First-principles data

ωB97M-V//ωB97X-D3(BJ) predicts that gaseous SeMe(SH) (name: methyl(sulfanyl)selenium) has a Se 4p character of the vertically ionized orbital of 88 %, a H 1s character of the vertically ionized orbital of 6 % and a r_rms (ionized orbital, vertical ionization) of 1.6 Å.
ωB97M-V//ωB97X-D3(BJ) predicts that gaseous Se(NH2) (name: amidoselenium) (remark: spin-contaminated) has a Se 4p character of the vertically ionized orbital of 74 %, a N 2p character of the vertically ionized orbital of 25 % and a r_rms (ionized orbital, vertical ionization) of 1.5 Å.
ωB97M-V//ωB97X-D3(BJ) predicts that gaseous Se(CF3)2 (name: bis(trifluoromethyl)selenium) has a Se 4p character of the vertically ionized orbital of 91 %, a F 2p character of the vertically ionized orbital of 6 % and a r_rms (ionized orbital, vertical ionization) of 1.4 Å.
ωB97M-V//ωB97X-D3(BJ) predicts that gaseous SeH(vinyl) (name: hydrido(vinyl)selenium) has a Se 4p character of the vertically ionized orbital of 70 %, a C 2p character of the vertically ionized orbital of 29 % and a r_rms (ionized orbital, vertical ionization) of 1.8 Å.